Computed values

1. α-cristobalite SiO2(101) with 4.9 single silanols per nm², reaction Zn-O-H* + GaMe3 → Zn-O-GaMe2* + CH4 (next cycle's ligand exchange; following O-H* + ZnMe2 → O-ZnMe* + CH4 and then O-ZnMe* + H2O → O-Zn(OH)* + CH4; the grafted Zn is bonded to one O and one OH of the surface), 1.63 nm² cell: transition-state theory on r2SCAN+rVV10 (remark: this method missed its lab check on barriers; a higher saddle may lie on the way; a lower path may exist) log10 of the first-order rate constant in s⁻¹ for barrier crossing from the adsorbed state at 400 °C 4.8